Simulation summary

crystal  space group  functional  result
Mg19P2N10Te  P63/mmc  HSE06  calculated least direct gap 1.78 eV
NiTaO4  #109  HSE06  net moment 0.2 μB/atom
YMo4N5  #123  r2SCAN+rVV10  density 7.72 g/cm³; energy above competing phases 23 meV/atom; cohesive energy 6.13 eV/atom; states at Fermi level 0.27 per eV per atom
Bi2ZnFeTe5  #2  r2SCAN+rVV10  energy of formation -0.3 eV/atom
Li2Ba2O3  I4/mmm  r2SCAN  electronic permittivity by r2SCAN 3.66
CuNi2O3  Ama2  HSE06  mean altermagnetic splitting in HSE06 0.071 eV
FeCo3N  Pm-3m  r2SCAN  bulk modulus 236 GPa
Sr4ZnFeN4  #12  r2SCAN  largest atomic moment 2.40 μB; magnetisation 0.00 T; lead of parallel spins over the best other order -126.8 meV per magnetic atom